Calculated properties

BaCO3 [Pmmn] by r2SCAN -> highest phonon frequency ω_max 1536 cm^-1, highest Γ-point LO phonon wavenumber 1536 cm^-1, arithmetic mean of the phonon frequencies 507 cm^-1, ΘD from the first moment of the phonon DOS 972 K, widest phononic band gap 409 cm^-1, zero-point energy 94.2 meV per atom
MoO₆Sc₂V [R3] by r²SCAN+U -> highest phonon frequency ω_max 680 cm^-1, highest Γ-point LO phonon wavenumber 678 cm^-1, arithmetic mean of the phonon frequencies 367 cm^-1, ΘD from the first moment of the phonon DOS 703 K, widest phononic band gap 18 cm^-1, zero-point energy 68.2 meV per atom
HfZrSeS5 [Pm] by r²SCAN+rVV10 -> highest phonon frequency ω_max 537 cm^-1, highest Γ-point LO phonon wavenumber 531 cm^-1, arithmetic mean of the phonon frequencies 221 cm^-1, ΘD from the first moment of the phonon DOS 424 K, widest phononic band gap 81 cm^-1, zero-point energy 41.1 meV per atom
RhSb₂ [P2₁/c] by r2SCAN (remark: may be too low, without LO-TO splitting) -> highest phonon frequency ω_max 236 cm^-1
LiBiF4 [I41/a] by r2SCAN -> highest phonon frequency ω_max 551 cm^-1, highest Γ-point LO phonon wavenumber 551 cm^-1, arithmetic mean of the phonon frequencies 245 cm^-1, ΘD from the first moment of the phonon DOS 470 K, widest phononic band gap 0 cm^-1, zero-point energy 45.5 meV per atom
Ho₂O₂Se [P3̄m1] by r2SCAN -> highest phonon frequency ω_max 566 cm^-1, highest Γ-point LO phonon wavenumber 565 cm^-1, arithmetic mean of the phonon frequencies 253 cm^-1, ΘD from the first moment of the phonon DOS 485 K, widest phononic band gap 68 cm^-1, zero-point energy 47.0 meV per atom
B₂Ba₂NiO₆ [C2/m] by r²SCAN+U -> highest phonon frequency ω_max 1314 cm^-1, highest Γ-point LO phonon wavenumber 1314 cm^-1, arithmetic mean of the phonon frequencies 445 cm^-1, ΘD from the first moment of the phonon DOS 854 K, widest phononic band gap 235 cm^-1, zero-point energy 82.8 meV per atom
CoK₂N₆NaO₁₂ [Fm3̄] by r²SCAN+U -> highest phonon frequency ω_max 1477 cm^-1, highest Γ-point LO phonon wavenumber 1469 cm^-1, arithmetic mean of the phonon frequencies 505 cm^-1, ΘD from the first moment of the phonon DOS 968 K, widest phononic band gap 499 cm^-1, zero-point energy 93.8 meV per atom
ZnNi2F6 [P42/mnm] by r²SCAN+U -> highest phonon frequency ω_max 535 cm^-1, highest Γ-point LO phonon wavenumber 532 cm^-1, arithmetic mean of the phonon frequencies 280 cm^-1, ΘD from the first moment of the phonon DOS 537 K, widest phononic band gap 0 cm^-1, zero-point energy 52.1 meV per atom
wurtz-stannite CdLi₂S₄Si by r2SCAN -> highest phonon frequency ω_max 565 cm^-1, highest Γ-point LO phonon wavenumber 565 cm^-1, arithmetic mean of the phonon frequencies 269 cm^-1, ΘD from the first moment of the phonon DOS 516 K, widest phononic band gap 64 cm^-1, zero-point energy 50.0 meV per atom
Ba₂CrN₃ [P1̄] by r2SCAN -> highest phonon frequency ω_max 866 cm^-1, highest Γ-point LO phonon wavenumber 864 cm^-1, arithmetic mean of the phonon frequencies 317 cm^-1, ΘD from the first moment of the phonon DOS 609 K, widest phononic band gap 143 cm^-1, zero-point energy 59.0 meV per atom
Na2Li3FeO4 [Pnnm] by r²SCAN+U -> highest phonon frequency ω_max 765 cm^-1, highest Γ-point LO phonon wavenumber 765 cm^-1, arithmetic mean of the phonon frequencies 354 cm^-1, ΘD from the first moment of the phonon DOS 679 K, widest phononic band gap 22 cm^-1, zero-point energy 65.8 meV per atom
CdMgSSe [R3m] by r²SCAN+rVV10 -> highest phonon frequency ω_max 356 cm^-1, highest Γ-point LO phonon wavenumber 356 cm^-1, arithmetic mean of the phonon frequencies 182 cm^-1, ΘD from the first moment of the phonon DOS 350 K, widest phononic band gap 11 cm^-1, zero-point energy 33.9 meV per atom
KAl₂(PO₄)₂F·4H₂O [Pba2] by r²SCAN+rVV10 -> highest phonon frequency ω_max 3452 cm^-1, arithmetic mean of the phonon frequencies 861 cm^-1, ΘD from the first moment of the phonon DOS 1652 K, widest phononic band gap 1563 cm^-1, zero-point energy 160.2 meV per atom, cV(298 K) 0.920 J g⁻¹ K⁻¹
CuGa3As2Se2 [P-4m2] by r2SCAN (remark: may be too low, without LO-TO splitting) -> highest phonon frequency ω_max 285 cm^-1
CsInO₇P₂ [P2₁/c] by r2SCAN -> highest phonon frequency ω_max 1253 cm^-1, highest Γ-point LO phonon wavenumber 1253 cm^-1, arithmetic mean of the phonon frequencies 463 cm^-1, ΘD from the first moment of the phonon DOS 887 K, widest phononic band gap 151 cm^-1, zero-point energy 86.0 meV per atom
Ba3Se4I2 [C2/c] by r²SCAN+rVV10 -> highest phonon frequency ω_max 262 cm^-1, arithmetic mean of the phonon frequencies 98 cm^-1, ΘD from the first moment of the phonon DOS 188 K, widest phononic band gap 99 cm^-1, zero-point energy 18.3 meV per atom, cV(298 K) 0.223 J g⁻¹ K⁻¹
Fe(TeO3)F [P21/c] by r²SCAN+U -> highest phonon frequency ω_max 790 cm^-1, highest Γ-point LO phonon wavenumber 790 cm^-1, arithmetic mean of the phonon frequencies 335 cm^-1, ΘD from the first moment of the phonon DOS 643 K, widest phononic band gap 12 cm^-1, zero-point energy 62.4 meV per atom
Ca₂O₆ScV [P2₁/c] by r2SCAN -> highest phonon frequency ω_max 789 cm^-1, arithmetic mean of the phonon frequencies 342 cm^-1, ΘD from the first moment of the phonon DOS 655 K, widest phononic band gap 139 cm^-1, zero-point energy 63.5 meV per atom, cV(298 K) 0.719 J g⁻¹ K⁻¹
Ag₃Cl₈Sn [C222] by r²SCAN+rVV10 (remark: may be too low, without LO-TO splitting) -> highest phonon frequency ω_max 315 cm^-1
Ag₂CrF₇Ni weberite by r²SCAN+U -> highest phonon frequency ω_max 629 cm^-1, highest Γ-point LO phonon wavenumber 602 cm^-1, arithmetic mean of the phonon frequencies 253 cm^-1, ΘD from the first moment of the phonon DOS 485 K, widest phononic band gap 0 cm^-1, zero-point energy 47.0 meV per atom
AlSe [C2/m] by r²SCAN+rVV10 -> highest phonon frequency ω_max 476 cm^-1, arithmetic mean of the phonon frequencies 216 cm^-1, ΘD from the first moment of the phonon DOS 414 K, widest phononic band gap 47 cm^-1, zero-point energy 40.1 meV per atom, cV(298 K) 0.421 J g⁻¹ K⁻¹
BaInIrO6 [P312] by r2SCAN (remark: has imaginary modes; may be too low, without LO-TO splitting) -> highest phonon frequency ω_max 723 cm^-1
HfO₆ScTa [P4₂nm] by r2SCAN -> highest phonon frequency ω_max 836 cm^-1, arithmetic mean of the phonon frequencies 365 cm^-1, ΘD from the first moment of the phonon DOS 699 K, widest phononic band gap 31 cm^-1, zero-point energy 67.8 meV per atom, cV(298 K) 0.340 J g⁻¹ K⁻¹